Q: What does CCSD(T)//ωB97X-D3(BJ) give for the gas-phase dissociative ionization e⁻ + Si(iBu)F2 → SiF2 + iBu⁺ (rearranged) + 2 e⁻ (remark: not checked against measurements)?
A: The thermochemical threshold E_th(0 K) is 8.21 eV.

Q: What does RPBE//rev-vdW-DF2 give for CO/W(110) (slab area 1.14 × 10⁻¹⁴ cm² per cell) (remark: a forced packing, past saturation; lies above a mixture of thinner and denser layers in rev-vdW-DF2)?
A: The adsorption energy per adsorbate averaged over the adlayer, 15.8 per square nanometre, negative if bound is -0.70 eV.

Q: What does PBEsol ΔSCF on r²SCAN geometries give for Sn on Ga's site next to interstitial F in wurtzite GaN (P63mc) (charge 0, atom: F with 5 Ga at 2.00 to 2.60 Å, 1 Sn at 2.04 Å and 6 N at 2.30 to 2.48 Å, part of the defect) (remark: such values missed their lab check, which had only other elements)?
A: The F 1s core-level binding energy shift relative to substitutional F on the N site in charge state +2 is -2.50 eV.

Task: estimate the HSE06 (relaxed in HSE06) result for F on O's site in amorphous In-Ga-Zn oxide (In:Ga:Zn = 3:1:2) (at an O site originally bonded to Ga at 1.85 Å, Zn at 2.02 Å, Zn at 2.05 Å, In at 2.11 Å, Fermi level at the conduction band minimum, against ½F2 and ½O2) (remark: a learned potential made the glass; not checked against measurements; one site in one model; the ion has left its site, so it's more like an interstitial near a neutral vacancy; includes a lasting rearrangement of the glass).
Answer: formation energy at charge -1 0.68 eV

Task: estimate the rev-vdW-DF2 result for the step SiCl(ad) + H(ad) → HCl(ad) + Si(ad) on the Ni termination of δ-Ni2Si(100) in the b < a < c cell setting (remark: this method missed its lab check).
Answer: energy barrier measured from the isolated adsorbed reactants 1.26 eV

Q: What does LAK on r²SCAN geometries give for an O atom (bonded to 3 Ga; 3.61 Å from the defect) at interstitial H (charge -1; as a hydroxyl; nearest metals Ga at 2.4 Å, Ga at 2.5 Å, Ga at 2.5 Å, Ga at 2.6 Å and Ga at 2.9 Å) in amorphous form of Ga2O3 (remark: such values missed their lab check; a learned potential made the glass; metals trap two of the electrons, and in HSE06 such forms are almost never as stable as charge +1)?
A: The ¹⁷O quadrupole coupling constant (C_Q) is 4.76 MHz.

Q: What does scalar-relativistic MP2 give for the V–Ir pair (neutral atoms, isolated) (classical trajectories on the repulsive branch of the lowest potential curve found, at the stated c.m. energy) (remark: not checked against measurements; far from CCSD(T), as second order isn't enough)?
A: The transport cross section at 100 eV is 3.91 Å², the transport cross section at 300 eV is 2.62 Å², the transport cross section at 1000 eV is 1.53 Å² and the transport cross section at 3000 eV is 0.838 Å².

Q: What does r²SCAN+rVV10 give for the etch step (*O)3Si(CH3) + H2O(g) → (*O)2Si(CH3)(OH) + *OH (H2O breaking the Si-O back bond) on a-SiO2 with 4.1 Si-CH3 groups/nm² (Si site with initial Si-O bond lengths of 1.62, 1.64 and 1.67 Å and Si-C of 1.85 Å, cleavage of the 1.62 Å bond, 1.45 nm² surface cell) (remark: one patch of a glass that a learned potential made; one site of one small amorphous model; charges from the smooth valence density)?
A: The total Bader charge of the gas-derived atoms at the transition state is -0.09 e.

Task: estimate the GGA-PBEsol result for the Rh-Al compound RhAl (Pm-3m, cubic) (sheared along [-1-11] on (112), cell otherwise free to relax) (remark: the same calculation in r2SCAN missed its lab check).
Answer: theoretical shear strength at the first true-stress peak 13.4 GPa

Task: estimate the r²SCAN+rVV10 result for the reaction Zr(C2H5)* + F* + Zn(C2H5)2(g) → Zr(C2H5)2* + ZnF(C2H5)(g) at a top Zr atom (originally bonded to 6 F) on ZrF4(100) in the β phase (periodic surface cell, 1.54 nm² in area) (remark: not checked against measurements).
Answer: reaction energy of ligand uptake 1.45 eV

Q: What does r²SCAN on r²SCAN+rVV10 geometries give for a surface Ti atom (bonded to 5 N, and to N of the adsorbate; 0.1 Å below the adsorbate-free surface's top heavy atom) beside reacted N2O (split into N2 (on Ti) and O (on Ti)) on clean TiN(100) (adsorption density 0.86 nm⁻²) (remark: other products may be lower)?
A: The Bader atomic charge q(Ti) in the electronic ground state is 1.83 e and the Bader atomic charge q(Ti) in the core-hole final state, hole charge counted is 1.47 e.

Q: What does r²SCAN give for interstitial Ir in zinc-blende GaAs (F-43m) (net spin 2 μB at charge +1 and 1 μB at charge 0, in a metastable form at charge +1) (remark: the spin is unsure)?
A: The configuration coordinate displacement ΔQ for the +1/0 transition is 5.17 amu^½ Å and the ΔR_max between charge states +1 and 0 is 0.30 angstrom.

Task: estimate the rev-vdW-DF2 result for CH3CHCHC* → CH2CHCHC* + H* on Si-terminated TiSi(210) (b < c < a).
Answer: d_TS(C-H), breaking bond 1.76 angstrom, transition-state imaginary-mode wavenumber with immobile slab atoms, sign dropped 572 cm^-1, q_Bader(ads) at the TS -1.88 e and change in forward activation energy on including zero-point energy -0.15 eV

Q: What does DD-RSH-CAM give for interstitial W in B4C (Cm, monoclinic) (remark: a lower state may be missing; this method missed its lab check)?
A: The most positive thermodynamically stable charge state is 2 e.

Q: What does r²SCAN+rVV10 give for B2H6 adsorbed on hydroxylated hexagonal La2O3(0001), with 10.0 OH per nm² (coverage 0.83 per nm², intact) (remark: one of several forms of this termination; the surface is metastable, as it has a lower form; at best metastable, as a reacted form is lower in r2SCAN+rVV10)?
A: The deformation energy of the substrate is 0.04 eV, the adsorbate distortion energy is 0.01 eV, the interaction term of the adsorption energy, with adsorbate and surface in their deformed geometries is -0.44 eV and the non-local dispersion part of the adsorption energy is -0.22 eV.

Q: What does transition-state theory on optB88-vdW//r²SCAN+rVV10 give for (1-ethyl-1,4-cyclohexadiene)(ethylbenzene)ruthenium adsorbed on a full inhibitor layer of 3-hexyne (bound by hexyne → C6H9* + ½ H2; 3.2 per nm²) on bare Ru(0001) surface (1.57 nm² of surface per supercell) (remark: not checked against measurements; with estimated vibrations)?
A: The Arrhenius activation energy of molecular desorption at 250 °C is 0.85 eV, the log10(k_des/s⁻¹) for molecular desorption at 150 °C is 8.9, the log10(k_des/s⁻¹) for molecular desorption at 250 °C is 10.9 and the log10(k_des/s⁻¹) for molecular desorption at 350 °C is 12.2.

Task: estimate the r²SCAN-D4//ωB97X-D3(BJ) result for the ionizing collision of an electron with a free CoClBr2 molecule producing CoClBr + Br⁺ + 2e (remark: not checked against measurements).
Answer: thermochemical threshold E_th(0 K) 13.88 eV

Task: estimate the PBE0-D3(BJ)/SMD//B3LYP-D4 with no outer waters result for the aqueous conversion of [La(C6H4O2)(H2O)7]⁺ (capped square antiprismatic, singlet, ligand bound by 2 phenolic O) to [La(C6H4O2)(H2O)6]⁺ (dodecahedral, singlet, ligand bound by 2 phenolic O) (balanced by liquid water; ligand, in any protonation state: catecholate) (remark: not checked against measurements).
Answer: standard Gibbs free energy change at 25 °C -0.4 kJ/mol

Q: What does r²SCAN give for a Zn atom (bonded to 4 O; 3.70 Å from the defect) at an O vacancy (charge 0; the missing O was bonded to 4 Zn; nearest metals Zn at 1.5 Å, Zn at 1.9 Å, Zn at 2.2 Å, Zn at 2.3 Å and Zn at 3.3 Å) in amorphous In-Zn-O with In:Zn = 1:3 (remark: such values missed their lab check; a learned potential made the glass; includes a lasting rearrangement of the glass; the sign means little, as η is near 1)?
A: The zinc-67 quadrupolar coupling C_Q is 22.3 MHz and the EFG tensor asymmetry is 0.96.

Task: estimate the PBEsol on HSE06 geometries result for the O vacancy in rutile SnO2 (charge +1, spin 1/2, about C2v symmetry, nucleus: Sn with 6 O at 2.06 to 2.08 Å, 3.76 Å from the atom with the most spin, mean of 2 alike).
Answer: ∫(ρ↑ − ρ↓) dV over the atom's Voronoi cell 0.004 electrons

Q: What does rev-vdW-DF2 give for an isolated zinc atom adsorbed on pristine monoclinic HfO2(-111) (no reaction with the surface) (remark: the same calculation in r2SCAN+rVV10 missed its lab check)?
A: The energy released on adsorbing a free atom from vacuum (positive if exothermic) is 0.26 eV.

Q: What does LAK on r²SCAN geometries give for an H atom (neighbours Ga at 1.55 Å (which has 3 O); nearest O at 2.69 and 2.82 Å) at an O vacancy holding one H (charge -1; as H on metal; the missing O was bonded to 2 In and 1 Ga; nearest metals Ga at 1.7 Å, In at 2.6 Å, Ga at 3.2 Å, Zn at 3.3 Å and In at 3.5 Å) in amorphous InGaZnO4 of low density (4.75 g/cm³) (remark: such values missed their lab check, which had only other elements; a learned potential made the glass; it may ionize in a larger cell; metals trap two of the electrons, and in HSE06 such forms are almost never as stable as charge +1)?
A: The nuclear quadrupole coupling constant C_Q of ²H is 0.080 MHz and the EFG tensor asymmetry is 0.03.

Q: What does HSE06 give for an N vacancy near the interface of Si4O5N2 on Si(001) (3.0 Å into the amorphous Si4O5N2 from interface 2, at a site bonded to 3 Si) (remark: one site in one model; shallow levels aren't counted; the defect moves or rebonds away from this site)?
A: The thermodynamically stable charge state with the Fermi level at the Si valence band maximum is 1 e and the most stable charge state for a Fermi level at the Si conduction-band edge is -1 e.

Q: What does a collision-limit estimate on ωB97M-V//PBE0-D3(BJ) give for the gas-phase reaction BMe2(CH2tBu) → BMe2 + CH2tBu (remark: not checked against measurements)?
A: The log₁₀ of the upper-bound high-pressure-limit rate coefficient in s⁻¹ at 200 °C is -26.1, the log₁₀ of the upper-bound high-pressure-limit rate coefficient in s⁻¹ at 300 °C is -17.9 and the log₁₀ of the upper-bound high-pressure-limit rate coefficient in s⁻¹ at 400 °C is -12.2.

Q: What does r²SCAN + harmonic transition-state theory give for an O vacancy near the interface of amorphous Al2O3 on ZnO(11-20) (0.5 Å into the amorphous Al2O3 from interface 1, total charge +2, reaction: H in the O vacancy + H on a nearby anion → the vacancy + H2) (remark: one path at one site in one model; only H's modes are counted; no tunnelling; not checked against measurements)?
A: The ratio of forward rate constants for H and D, k_f(H)/k_f(D), at 125 °C is 3.1 and the ratio of forward rate constants for H and D, k_f(H)/k_f(D), at 400 °C is 2.1.

Q: What does optB88-vdW//rev-vdW-DF2 give for NH3* decomposition to NH2* and H* on the (111) face of rhodium carrying 1.9 acetylacetonate groups per square nanometer (1.57 nm² cell, acac: acetylacetonate) (remark: the same calculation in rev-vdW-DF2 missed its lab check on clean surfaces' barriers; any barrier to entering the layer is left out)?
A: The transition-state energy referenced to the vapour-phase reactant is 0.25 eV.

Q: What does rev-vdW-DF2 give for the reaction SiC* → C* + Si* on Ru/Si-terminated CsCl-type RuSi(110) (remark: not checked against measurements)?
A: The reaction energy at infinite separation of the adsorbed species is 0.24 eV.

Q: What does r²SCAN+rVV10//rev-vdW-DF2 give for C6H6/t-MoSi2(112), Si-terminated surface (slab area 1.65 × 10⁻¹⁴ cm² per cell) (remark: not checked against measurements; at best metastable in rev-vdW-DF2)?
A: The adsorption energy per adsorbate averaged over the adlayer, 2.4 per square nanometre, negative if bound is -0.63 eV.

Task: estimate the r²SCAN result for KRh2P2 (potassium rhodium phosphide) (I4/mmm, tetragonal) (crystal structure from r2SCAN).
Answer: mean Fermi velocity v_F 6.09 ×10⁵ m/s

Task: estimate the r²SCAN+rVV10 result for wurtzite AlN with Sr on 4.17% of the cation sites and Sn on 4.17% of the cation sites (stress-free, one quasi-random Al44Sr2Sn2N48 cell, lowest unconstrained path found for polarization reversal in 48 formula units).
Answer: volume per cation at the transition state 22.14 Å^3, c/a (TS) 1.610 and calculated VBM–CBM gap (at the transition state) 2.9 eV

Q: What does rev-vdW-DF2 give for CHC(C)CHCHC* on Si-terminated NiSi2(111) (remark: the surface itself rearranges)?
A: The d(C_ads–Si_surf), shortest is 1.83 angstrom, the d(C_ads–Ni_surf), shortest is 1.97 angstrom, the longest intra-adsorbate C-C bond length is 1.46 angstrom and the longest carbon-hydrogen bond length in the adsorbate is 1.10 angstrom.

Task: estimate the r²SCAN result for silicon at the [1-10] tilt Σ3 (112) symmetric coincidence-site-lattice grain boundary in BCC Mo (segregation site: most compressed Mo, boundary area per solute atom = 0.73 nm²) (remark: this method missed its lab check).
Answer: dopant or impurity segregation energy, bulk Mo substitutional site as zero (negative if trapped) 0.08 eV